We ran r²SCAN+rVV10 on HgAgI (Pm, monoclinic) and found that its mean atoms-in-molecules (AIM) basin volume for Ag is 20.7 Å^3, its mean atoms-in-molecules (AIM) basin volume for Hg is 30.2 Å^3 and its mean atoms-in-molecules (AIM) basin volume for I is 38.6 Å^3.

When InSrNaCl6 (P-31c, trigonal) is calculated with r²SCAN+rVV10, the mean atoms-in-molecules (AIM) basin volume for Na is 9.7 Å^3, the mean atoms-in-molecules (AIM) basin volume for Sr is 18.9 Å^3, the mean atoms-in-molecules (AIM) basin volume for In is 13.5 Å^3 and the mean atoms-in-molecules (AIM) basin volume for Cl is 33.5 Å^3.

We ran r²SCAN on Ag2NiMg3 (P4/mmm, tetragonal) and found that its mean atoms-in-molecules (AIM) basin volume for Mg is 6.0 Å^3, its mean atoms-in-molecules (AIM) basin volume for Ni is 25.0 Å^3 and its mean atoms-in-molecules (AIM) basin volume for Ag is 28.3 Å^3.

When LaMg6Zn4 (P-6m2) is calculated with r²SCAN, the mean atoms-in-molecules (AIM) basin volume for La is 28.1 Å^3, the mean atoms-in-molecules (AIM) basin volume for Mg is 8.1 Å^3 and the mean atoms-in-molecules (AIM) basin volume for Zn is 37.1 Å^3.

When SnNiCuO4 (Imma, orthorhombic) is calculated with r²SCAN+U, the mean atoms-in-molecules (AIM) basin volume for Cu is 11.2 Å^3, the mean atoms-in-molecules (AIM) basin volume for Ni is 8.6 Å^3, the mean atoms-in-molecules (AIM) basin volume for Sn is 9.8 Å^3 and the mean atoms-in-molecules (AIM) basin volume for O is 12.2 Å^3.

When Ni12MgB5 (Immm, orthorhombic) is calculated with r²SCAN, the mean atoms-in-molecules (AIM) basin volume for Mg is 4.5 Å^3, the mean atoms-in-molecules (AIM) basin volume for Ni is 10.7 Å^3 and the mean atoms-in-molecules (AIM) basin volume for B is 6.8 Å^3.

When Al3CuPt4 (I4/mmm, tetragonal) is calculated with r²SCAN, the mean atoms-in-molecules (AIM) basin volume for Pt is 21.6 Å^3, the mean atoms-in-molecules (AIM) basin volume for Cu is 10.9 Å^3 and the mean atoms-in-molecules (AIM) basin volume for Al is 5.0 Å^3.

When SnGaPt5 (P4/mmm, tetragonal) is calculated with r²SCAN, the mean atoms-in-molecules (AIM) basin volume for Pt is 18.3 Å^3, the mean atoms-in-molecules (AIM) basin volume for Ga is 10.0 Å^3 and the mean atoms-in-molecules (AIM) basin volume for Sn is 13.4 Å^3.